Calculated properties

Zn2SnGeO6 [C2/m, No. 12] by HSE06@PBE -> calculated band gap 3.31 eV
Na4HF3 [Pm-3m] by PET-MAD-S 1.6 (machine-learned potential) -> volume 12.3 Å³ per atom
MgCdSn2O6 [R3, No. 146] by DFT-PBEsol -> static dielectric constant 11.6
MgZn4S4Se [Cm, No. 8] by mBJ -> calculated widest gap near the Fermi level 3.137 eV, calculated gap between filled and empty levels 3.137 eV
VCoNiSi3 [R3m], (11-20) surface, 5.7 Å film by DFT-PBEsol -> work function 4.64 eV
Ga2GeSiO7 [Cm], (010) surface, 8.1 Å film by DFT (LDA) -> ionization energy 7.72 eV
ordered Nb0.5Ta0.5Mo [I4/mmm, No. 139], neutral point defect Mo_Ta, 32-atom simulation cell, -3% equibiaxial strain parallel to (001) by DFT (LDA) -> density of states within about 0.4 eV of the Fermi level 0.608 states/eV per atom
Bi4Sb2Te3S6, sheet by BLYP -> calculated band gap 0.77 eV
FeNiB2 [P21/m, No. 11], (010) facet, 9.1 Å thick film by DFT-PBEsol -> work function 5.31 eV
MgZnO2 [P3m1] by DFT-PBEsol -> lattice constant a 3.268 Å, lattice constant c 5.127 Å, density 4.260 g/cm³, mean distance to the nearest neighbour 1.973 Å, mean distance from Mg to its 4 nearest neighbours 1.973 Å
Co3Ni3Sn4S4 [Cm, No. 8] by DFT (r2SCAN) -> formation energy -0.33 eV per atom
β-tin nitride by DFT-PBEsol -> shear modulus (Hill average) 31.35 GPa, Young's modulus (Hill average) 86.20 GPa, elastic constant C11 142.9 GPa, elastic constant C12 108.9 GPa, elastic constant C13 71.46 GPa, elastic constant C33 257.3 GPa; vs measured: Sn3N4 (γ, spinel, Fd-3m): shear modulus 64 GPa (nanoindentation)